First-principles data

## aqueous [SnCl(H2O)3]⁺ ion, disphenoidal geometry, multiplicity 1
B3LYP-D4/C-PCM with no outer waters results
length of the Sn–Cl bond: 2.499 Å
shortest Sn–O(water) distance: 2.349 Å
longest Sn–water bond distance: 2.497 Å

## aqueous species SnCl3⁻, trigonal pyramidal, spin multiplicity 1
B3LYP-D4/C-PCM with no outer waters results
length of the Sn–Cl bond: 2.557 Å